We ran DFT (PBEsol) on Pr₂MgO₄ (space group Cmce) and found that its crystal density is 6.63 g/cm^3. We ran r2SCAN meta-GGA on Li₇Sc₂U₂N₈ (space group I4/mmm) and found that its largest atomic magnetic moment is 0.08 Bohr magnetons, its saturation magnetic polarisation Js is 0.04 T, its absolute spin polarisation at the Fermi level is 50 % and its lowest energy among non-FM spin configurations, referenced to FM is 18 meV per magnetic atom.